DFT-HSE06 gives C10H10N4 in P-1 a calculated smallest valence-to-conduction band separation at the same k-point of 3.78 eV and a calculated SOC-corrected band gap of 3.67 eV.
DFT-r2SCAN predicts that SrLa3Al8 in R3m has a compression modulus of 65 GPa.
DFT-r2SCAN gives Mg4Ag2Zn3 in P-3m1 a single-crystal elastic constant C11 of 129 GPa, a single-crystal elastic constant C12 of 45.3 GPa, a single-crystal elastic constant C13 of 27.5 GPa, a single-crystal elastic constant C33 of 112 GPa, a single-crystal elastic constant C44 of 17.8 GPa and a single-crystal elastic constant C14 of -19.5 GPa.
r2SCAN+rVV10 gives La2 Na3 Sc1 Te6 in C2/m, No. 12 an average Bader volume of Na of 10.2 Å³, an average Bader volume of La of 23.3 Å³, an average Bader volume of Sc of 12.4 Å³ and an average Bader volume of Te of 49.6 Å³.